Simulation summary

Compound & Space group & Case & Method & Magnetic moment [μB per atom] \\
\hline
CoNi2Cu & Pmm2, no. 25 & (1 1 0)-oriented surface, 4.0 Å film & PBEsol & 0.8 \\
B20 MnSi & P213, no. 198 & (0 0 1)-oriented surface, 6.8 Å film & PBE & 0.9 \\
Ni & Fm-3m & (001) surface, 15.8 Å film & LDA & 0.6 \\
MnAu2 & I4/mmm, no. 139 & (0 0 1)-oriented surface, 17.4 Å film & PBEsol & 1.4 \\
ordered HfTi2Ta0.5Nb0.5O8 & Imm2, no. 44 & - & PBE & 0.1 \\
NbTiO4 & P4/mmm, no. 123 & - & PBEsol & 0.2 \\
Co3B & Pnma & (010) surface, 9.8 Å film & LDA & 0.8 \\
CoB & - & film, in (010) orientation,, about 11 Å thick, with C for the outermost B & PBEsol & 0.0 \\